DFT results

## GePBr (Pnma), selenium incorporated on the bromine sublattice
the study of a defect (r2SCAN+rVV10, along one configuration coordinate) results
full width at half-maximum (FWHM) of the defect-related PL band at 300 K: 0.30 eV
HR factor of the defect: 13.3